At the HSE06 level, Ti vacancy in PbTi2O6 (C2/m) shows a charge-state transition level (1+/1-) referenced to the VBM of 1.43 eV, a charge-state transition level (1+/1-) under the CBM of 0.79 eV, a charge-state transition level (1-/2-) referenced to the VBM of 2.13 eV and a charge-state transition level (1-/2-) under the CBM of 0.09 eV.
According to r²SCAN, the Nb3Al2C(111) surface (No. 213) (terminated by Nb3C3 over 3 Nb) has a vacuum work function of 4.05 eV.